Simulation summary

Q: What does r2SCAN+rVV10 shifted to the HSE06 gap give for CaLaCuTeS2 (Cmcm)?
A: The calculated blueshift of the absorption onset from the bandgap is 0.98 eV, the E_onset (direct absorption, α = 10/μm) is 3.15 eV, the direct optical absorption coefficient α at λ = 589 nm is 0.35 per μm and the ideal solar cell efficiency for a 0.5 μm thick absorber with direct absorption only is 11.7 %.

Task: estimate the DFT-r2SCAN result for La2SeF4 (P42/mnm).
Answer: K/μ 2.60, longitudinal speed of sound 4.84 km s⁻¹, transverse elastic wave velocity vt 2.44 km s⁻¹, average acoustic velocity 2.74 km s⁻¹, θD 319 K and minimum lattice contribution to the thermal conductivity 0.83 W/(m K)

Q: What does DFT-r2SCAN give for ScPd2Au6 (C2/m) (remark: metallic, and in good metals electrons carry most of the heat)?
A: The K/μ is 3.79, the longitudinal speed of sound is 3.63 km s⁻¹, the transverse elastic wave velocity vt is 1.60 km s⁻¹, the average acoustic velocity is 1.81 km s⁻¹, the θD is 209 K and the minimum lattice contribution to the thermal conductivity is 0.57 W/(m K).

Task: estimate the DFT-r2SCAN result for RuRh2PtGa4 (R-3m).
Answer: electronic density of states N(EF) with SO coupling 0.38 per eV per atom